Calculated properties

formula & symmetry & case & functional & mean radial shift ⟨Δr⟩ of the defect's first neighbours (negative if inward) [Å] & largest atomic shift in the host crystal [Å] \\
\hline
AlTi$_2$C MAX phase & P6$_3$/mmc & neutral Al on the C site, supercell of 32 atoms & r2SCAN & 0.243 & 0.244 \\
AlSb & P1 & neutral vacant Sb site (site 5 of 5), supercell of 30 atoms & PBEsol & 0.258 & 0.309 \\
indium gallium aluminum phosphide In$_{2}$GaAlP$_{4}$ & P3m1 & neutral Al$_\text{P}$ defect (next to 1 Al and 3 In), supercell size: 32 atoms & PBEsol & 0.103 & 0.284 \\
GeBi$_2$Sb$_2$Te$_7$ & P$\bar{3}$m1 & neutral Bi on the Sb site, supercell of 36 atoms & rev-vdW-DF2 & 0.046 & 0.068 \\
WMo3Te8 & Pmm2 & neutral Mo-on-Te antisite (site 2 of 4), 24-atom cell & rVV10 & -0.214 & 0.227 \\
HfSiSe & P4/nmm & neutral vacant Se site, supercell of 24 atoms & PBE & 0.003 & 0.027 \\
AlGaO$_3$ & Cm & neutral vacant Ga site (6-fold site), supercell of 30 atoms & PBE & 0.194 & 0.391 \\
Ge$_7$Si & Pmm2 & neutral vacant Ge site (site 1 of 5), +3% equibiaxial strain in (100) ∥ cubic {110}, supercell size: 32 atoms & PBEsol & -0.193 & 0.409 \\
vulcanite CuTe & Pmmn & neutral vacant Te site, supercell of 32 atoms & r2SCAN+D3(BJ) & 0.099 & 0.745 \\
CuAu-ordered InAlAs2 & P-4m2 & neutral Al-on-In antisite, 32-atom cell & PBEsol & -0.136 & 0.136 \\
ZnCdMg$_4$As$_4$ & P1 & neutral Zn on the As site (next to 1 Cd and 6 Mg), supercell of 30 atoms & PBEsol & -0.053 & 0.533 \\
Ga4PAs2Sb & Pmm2 & neutral As-on-Sb antisite, 32-atom cell & PBEsol & -0.124 & 0.127 \\
Sn$_2$GeSiO$_8$ & Cmmm & neutral vacant O site (next to 1 Si and 2 Sn), supercell of 24 atoms & PBE & -0.092 & 0.225 \\
AlInNSb & R3m & neutral vacant Sb site, supercell of 28 atoms & r2SCAN & -0.450 & 0.529 \\
Si2GeO6 & C2 & neutral Si vacancy, 36-atom cell & PBE & -0.272 & 1.030 \\
CaLiN & Pnma & neutral vacant Ca site, supercell of 24 atoms & r2SCAN & -0.411 & 2.297 \\